First-principles data

Mo(C6H6)* → Mo* + C6H6* on the Mo(111) surface; RPBE//rev-vdW-DF2 (remark: the saddle has no imaginary mode on a rigid slab; an earlier saddle may be higher); activation energy (E_a) relative to the adsorbed reactant state: 1.34 eV
the reaction Ru(acac)3* → Ru(CH3C(O)CHC(CH2)O)(acac)2* + H* on Ru(10-11), acac: acetylacetonate; RPBE//rev-vdW-DF2 (remark: close to its periodic image, so may depend on the cell's size; the barrier may be far too high, as the path may not begin at the reactant's lowest pose); activation energy (E_a) relative to the adsorbed reactant state: 0.34 eV